According to DFT (r2SCAN), interstitial H near the a-Al2O3/a-Si3N4 interface (amorphous Si3N4 layer, 2.3 Å away from interface 2, bonded to 1 nitrogen when the charge is +1 and to 1 silicon when it is -1) (remark: one site in one model; shallow levels aren't counted) has a lowest-formation-energy charge state with the Fermi level at the valence band edge of amorphous Si3N4 of 1 e and a thermodynamically stable charge state for EF at the a-Si3N4 CBM of -1 e.